At the r²SCAN with HSE06 band edges level, a C atom occupying a P lattice site in ZnGeAsP (No. 9) shows a trap level Et − Ev (-/0) of 0.03 eV and a trap depth Ec − Et (-/0) of 1.58 eV.
According to r2SCAN, ordered Hf0.2Zr0.8N(310) surface (No. 87) (outermost layer HfZr4N5, subsurface HfZr4N5) has a WF of 2.15 eV.
At the DD-RSH-CAM level, a Ba-on-Mg antisite in Ba2Mg3F10 (No. 12) (site 4i at 0.43 0 0.55) (remark: further charges may be stable) shows a trap level Et − Ev (0/+) of 3.90 eV, a trap depth Ec − Et (0/+) of 9.51 eV, a trap level Et − Ev (2-/0) of 12.47 eV and a trap depth Ec − Et (2-/0) of 0.93 eV.
At the r²SCAN+U level, TiNbO4(100) surface (No. 109) (outermost layer O, subsurface TiNbO2) shows an occupied surface-state energy relative to the VBM of 0.39 eV and a directionally averaged tensile surface stress of 1.0 N/m.
According to r²SCAN+rVV10 with HSE06 band edges, a Cr atom occupying a Sn lattice site in MgGa2SnAs4 (No. 121) (remark: further charges may be stable) has a no. of unpaired e⁻ (charge 0) of 2 and a no. of unpaired e⁻ (charge -1) of 3.
According to r2SCAN, a dilute Co solute in rock-salt ZrC (Fm-3m) (remark: it replaces C) has a dissolution energy at saturation of 3.43 eV, a change in volume on solute incorporation of 10.2 Å³ per solute atom and a solute magnetic moment of 1.4 μ_B.
According to r²SCAN with HSE06 band edges, TmAcWO6 (No. 149) has a p-type doping limit above the VBM of 1.77 eV.
According to r²SCAN with HSE06 band edges, N on O's site in Ba3W2O9 (R-3c) (site 36f at -0.0 0.16 0.09) (remark: further charges may be stable) has a photoluminescence linewidth at 300 K for recombination of a conduction-band electron with the defect in charge state 0 of 0.69 eV.
According to r2SCAN, ordered MgSn0.5Ge0.5P2(101) surface (No. 82) (outermost layer half a layer of P, subsurface Mg, P and Sn, from the bulk band edges) has an E_vac − E_VBM of 4.97 eV.
At the r²SCAN with HSE06 band edges level, Si on V's site in Sr2VN3 (C2/c) (remark: further charges may be stable) shows a trap level Et − Ev (-/0) of 0.66 eV and a trap depth Ec − Et (-/0) of 1.88 eV.
According to r2SCAN, Sc2Rh5AlB2(110) surface (No. 127) (outermost layer half a layer of Al, subsurface ScRh2) has a directionally averaged tensile surface stress of 1.9 N/m.
According to r²SCAN with HSE06 band edges, a Nb vacancy in half-Heusler NbFeSb (in the growth that favours it most) has a formation energy at the VBM for charge state -1 of 2.63 eV, a formation energy at the VBM for charge state -2 of 3.32 eV and a formation energy at the VBM for charge state -3 of 4.51 eV.
According to HSE06, a N–Si defect pair (N_O–Si_Zr) in baddeleyite (ZrO2) (remark: N_O–Si_Zr(+4) has rearranged away from the named sites) has a total magnetic moment in charge state +4 of 1 μ_B.
According to r²SCAN with HSE06 band edges, a Sn atom occupying a Sb lattice site in monoclinic AgSbS2 (No. 15) has a ZPL energy for electron capture by the 0 charge state of 1.41 eV, a relaxation energy for electron capture in charge state 0 of 0.27 eV, a mean phonon energy Eph for capture of an electron by the 0 charge state of 26 meV, a S (Huang–Rhys, lower bound) for e⁻ capture at q = 0 of 10.0, a classical CC-diagram barrier to nonradiative electron trapping by a defect of charge 0 of 1.22 eV and a PL band maximum ħω_max for radiative capture of a CBM electron in charge state 0 of 1.14 eV.
According to r²SCAN with HSE06 band edges, a P vacancy in CdP4 (No. 14) (site 4e at 0.4 0.6 0.1) (remark: further charges may be stable) has a trap level Et − Ev (-/+) of 0.10 eV and a trap depth Ec − Et (-/+) of 0.93 eV.
According to r²SCAN with HSE06 band edges, an Al vacancy in AlVO4 (No. 12) (in the growth that favours it most) (remark: further charges may be stable) has a formation energy at the VBM for charge state +3 of 1.75 eV, a formation energy at the VBM for charge state +2 of 2.54 eV, a formation energy at the VBM for charge state +1 of 4.08 eV, a formation energy at the VBM for charge state 0 of 5.92 eV, a formation energy at the VBM for charge state -1 of 7.71 eV and a formation energy at the VBM for charge state -3 of 10.74 eV.
At the r2SCAN level, the (10-10) surface of Y5Pt3 (P63/mcm) (ending in Y over Y and Pt) shows a WF of 3.35 eV.
At the r2SCAN level, Au interstitial migration in GaP (1- charge state) shows a migration energy for three-dimensional diffusion of 1.08 eV.
At the r²SCAN with HSE06 band edges level, a Pt vacancy in Sr3ZnPtO6 (No. 167) (in the growth that favours it most) (remark: further charges may be stable) shows a defect formation energy E^f for a mid-gap Fermi level of 0.56 eV.
According to HSE06, Be on Ga's site next to Be on Ga's site in CuAu-I ordered InGaAs2 (P-4m2) (an ordered alloy) (remark: Be_Ga–Be_Ga(-2) can rearrange into a lower defect; shallow levels aren't counted) has a lowest-energy charge state throughout the bandgap of -2 e.
At the HSE06 level, the (001) surface of InAlCl4 (Pnma) (ending in Cl over Cl and 2 Cl, from the bulk band edges) shows an electron affinity of 2.81 eV.
According to r2SCAN, the (10-10) surface of HfRuGe (P-62m) (ending in Hf over Ge) has a directionally averaged tensile surface stress of 4.0 N/m.
At the r²SCAN with HSE06 band edges level, N on O's site in AlSiO3 (P-31m) shows a no. of unpaired e⁻ (charge 0) of 1 and a no. of unpaired e⁻ (charge -1) of 0.00.
According to HSE06, a Be–Be defect pair (Be_Ga–Be_Ga) in β-Ga2O3 has a trap level Et − Ev (-/0) of 1.17 eV, a trap depth Ec − Et (-/0) of 3.01 eV, a trap level Et − Ev (2-/-) of 1.60 eV and a trap depth Ec − Et (2-/-) of 2.59 eV.